Calculated properties

HfPt2Se6 (P-3m1), at 8 GPa / LDA / density of states within about 0.2 eV of the Fermi level: 0.162 states/eV per atom
Ni2Ge (P63/mmc), (11-20)-plane biaxial strain: +1% / LDA / density of states within about 0.2 eV of the Fermi level: 0.618 states/eV per atom / energy relative to the unstrained cell: 2.130 meV/atom / mean in-plane stress, positive in tension: 2.642 GPa
In4BiSb3 (I4mm) / v2-sregTM / density of states within about 0.2 eV of the Fermi level: 0.304 states/eV per atom
hcp Cd / AM05+SOC (remark: doubtful: the k-mesh, or the interpolation on it, may be too coarse) / density of states within about 0.2 eV of the Fermi level: 0.223 states/eV per atom / mean Fermi velocity: 14.30 10⁵ m/s
HfNb2Se5Te (Cm) / LDA / density of states within about 0.2 eV of the Fermi level: 0.585 states/eV per atom
CdIr2Sn2 (P-3m1), (0001)-plane biaxial strain: +1% / r2SCAN / density of states within about 0.2 eV of the Fermi level: 0.401 states/eV per atom / energy relative to the unstrained cell: 2.470 meV/atom / mean in-plane stress, positive in tension: 1.981 GPa
Ti2VWN2 (P4mm), on the lattice of Ti2TaWN2 / r2SCAN / density of states within about 0.2 eV of the Fermi level: 0.671 states/eV per atom / Drude plasma energy (mean over directions): 4.420 eV / Drude plasma energy (in the basal plane): 5.175 eV / Drude plasma energy (along c): 2.246 eV / resistivity times mean free path, ρλ (mean over directions): 10.70 10⁻¹⁶ Ω m² / resistivity times mean free path, ρλ (in the basal plane): 8.108 10⁻¹⁶ Ω m²
Mg2ScZn (F-43m) / HISS+SOC / density of states within about 0.2 eV of the Fermi level: 0.342 states/eV per atom / mean Fermi velocity: 7.786 10⁵ m/s
ordered Hf0.5Zr0.5Au4 (P4/m) / r²SCAN+rVV10 (remark: doubtful) / density of states within about 0.2 eV of the Fermi level: 0.328 states/eV per atom
La3Zn2Sn (P4/mmm), on the lattice of La3Zn2Al / HSE03 / density of states within about 0.2 eV of the Fermi level: 0.748 states/eV per atom
Sc3Ag2Zn (P4/mmm) / HSE06 / density of states within about 0.2 eV of the Fermi level: 0.552 states/eV per atom / shear modulus (Hill average): 42.73 GPa / Young's modulus (Hill average): 109.2 GPa / elastic constant C11: 118.8 GPa / elastic constant C12: 63.03 GPa / elastic constant C13: 66.01 GPa
Ir2PtAl4 (R-3m) / LDA / density of states within about 0.2 eV of the Fermi level: 0.257 states/eV per atom
Ta4CuGa (I422) / LDA / density of states within about 0.2 eV of the Fermi level: 0.690 states/eV per atom
MoNiGa (Imma) / LDA / density of states within about 0.2 eV of the Fermi level: 0.573 states/eV per atom
rock-salt HfC (Fm-3m) / rVV10 / density of states within about 0.2 eV of the Fermi level: 0.141 states/eV per atom / Drude plasma energy (mean over directions): 3.478 eV / resistivity times mean free path, ρλ (mean over directions): 28.07 10⁻¹⁶ Ω m²
NiPSe3 (C2/m), (001)-plane biaxial strain: +3.6% / rVV10 (remark: not the ground state) / density of states within about 0.2 eV of the Fermi level: 0.499 states/eV per atom / spin polarisation near the Fermi level: 18.96 % / largest spin moment on one atom: 1.049 μB / energy relative to the unstrained cell: 22.12 meV/atom / mean in-plane stress, positive in tension: 4.237 GPa